Simulation summary

CoSi2 (Fm-3m), C on Si's site
functional: RPBE
remark: not checked against measurements; may not be converged with the cell's size
relative formation energy of C (most stable site = 0) under extreme Co-rich conditions, at which a native defect forms at no energy cost: 0.32 eV
relative formation energy of C (most stable site = 0) under extreme Si-rich conditions, at which a native defect forms at no energy cost: 1.68 eV
formation energy relative to the most stable C site, at the midpoint of the chemical potential range: 1.00 eV

amorphous In-Zn mixed oxide with a molar In-to-Zn ratio of 2:1, O atom (bonded to 3 In and 1 Zn; 2.90 Å from the defect) at interstitial H (charge -1; as H on metal; nearest metals Zn at 1.7 Å, In at 2.0 Å, Zn at 2.7 Å, In at 2.8 Å and In at 3.2 Å)
functional: r2SCAN meta-GGA
remark: not checked against measurements; a learned potential made the glass; usually not the lowest form at this charge; without the cell's charged background, about 0.2 eV higher per unit of positive charge; with the core hole its sign may differ
initial-state O 1s binding energy relative to the average for oxygen in the defect-free film: 0.11 eV
O 1s binding energy shift in the initial-state approximation, relative to the same atom without the defect: 0.17 eV

Mo–Au pair (neutral atoms, isolated), lowest-lying state found, measured from the free-atom dissociation limit
functional: scalar-relativistic Hartree-Fock
remark: not checked against measurements
pair potential V(r) at r = 1.4 Å: 46.43 eV
pair potential V(r) at r = 1.5 Å: 31.76 eV
pair potential V(r) at r = 1.6 Å: 21.55 eV
pair potential V(r) at r = 1.8 Å: 9.788 eV
pair potential V(r) at r = 2 Å: 4.141 eV
pair potential V(r) at r = 2.2 Å: 1.356 eV

the reaction C2H2* → CHC* + H* on Al-terminated θ-CuAl2(001)
functional: rev-vdW-DF2
breaking C-H bond distance at the TS: 1.89 angstrom
magnitude of the imaginary frequency at the transition state in the rigid-slab approximation: 581 1/cm
net charge on the adsorbate at the saddle point (Bader partitioning): -2.27 e
ZPE(TS) − ZPE(reactant state): -0.20 eV

InCp adsorbed on hydroxylated β-Ga2O3(010), with 5.8 terminal OH and 5.8 bridging OH per nm², undissociated, 0.73 molecules/nm²
functional: HSE06-D3//r2SCAN+rVV10
remark: not checked against measurements
E_ads (negative for stable adsorption): -0.75 eV

perovskite SrTiO3 with 4 Ca for Sr in 8 formula units, one quasi-random cell, (001) film at -3% biaxial strain, space group P42mc, pseudocubic axes a ≤ b
functional: DFT (PBEsol)
remark: the same calculation in PBEsol on the r2SCAN+rVV10 structure missed its lab check; for one orientation of the dopants
high-frequency dielectric constant along a: 5.71
ε_∞ along b: 5.71
high-frequency dielectric constant along c: 4.97

amorphous InGaZnO4, O atom (bonded to 1 In, 1 Ga and 2 Zn; 3.21 Å from the defect) at interstitial H (charge +1; as a hydroxyl; nearest metals Ga at 2.4 Å, Zn at 2.5 Å, Zn at 2.7 Å, Zn at 2.8 Å and Ga at 3.0 Å)
functional: LAK on r2SCAN geometries
remark: such values missed their lab check; a learned potential made the glass
C_Q(¹⁷O): -3.03 MHz

(101) surface of α-cristobalite SiO₂ with a single-silanol density of 4.9 nm⁻², O atom (in Cl3H3HfO4Ta; bonded to H and Ta) of the adsorbed product of the step Ta-O-H* + HfCl4 → Ta-O-HfCl3* + HCl (earlier: TaCl5 binds at O-H and loses Cl as HCl, then H2O replaces the grafted group's Cl with OH, releasing HCl (four times)), θ = 0.61 nm⁻²
functional: r2SCAN ΔSCF on r2SCAN+rVV10 geometries
remark: its lab check passed, but had no case like this; the product may have lower forms
O 1s core ionization energy (relative to the vacuum level of the surface with no adsorbate, calibrated using one experimental peak): 538.53 eV
O 1s binding energy shift relative to the substrate peak: 0.56 eV
O 1s XPS shift due to initial-state effects, measured from the substrate's own peak: 0.72 eV
final-state component of the O 1s CLS (referenced to the substrate line): -0.16 eV

amorphous In-Ga-Zn oxide (In:Ga:Zn = 2:2:1), O atom (bonded to 2 In and 1 Ga at 1.84 to 2.15 Å), defect-free, quenched sample 8
functional: r2SCAN meta-GGA
remark: such values missed their lab check; a learned potential made the glass
C_Q(¹⁷O): 4.78 MHz
quadrupole asymmetry parameter η: 0.78

AlCl overlayer on Mo(110), slab area 1.12 × 10⁻¹⁴ cm² per cell
functional: rev-vdW-DF2
Φ(θ = 10.7 nm⁻²): 4.97 eV
adsorbate Bader charge, averaged over the adlayer, at 10.7 adsorbates/nm²: 0.39 e
Φ(θ = 11.6 nm⁻²): 5.14 eV
adsorbate Bader charge, averaged over the adlayer, at 11.6 adsorbates/nm²: 0.33 e
Φ(θ = 12.5 nm⁻²): 5.29 eV
adsorbate Bader charge, averaged over the adlayer, at 12.5 adsorbates/nm²: 0.39 e

cubic Cu (Fm3̄m, no. 225), adsorbed atomic O on the (111) surface, unreconstructed (332) vicinal face with 11.7 Å terraces, close-packed B ledges (triangular microfacets) decorated with one oxygen atom per 7.6 Å, each attached to 1 Cu of the ledge's top edge
functional: DFT (PBEsol)
remark: not checked against measurements; on a coarse k-mesh; may be a saddle
site energy referenced to the most favourable position at the step: 2.00 eV

Al₀.₇₅Sc₀.₂₅N:La (16.7 cat%), layered hexagonal structure with the layers fixed flat, wz (0001) in-plane lattice, ε_∥ = +3%, 1 SQS, Al₂₈Sc₁₂La₈N₄₈
functional: r2SCAN meta-GGA
remark: not checked against measurements
unit-cell parameter a: 3.471 angstrom
lattice constant c: 4.717 angstrom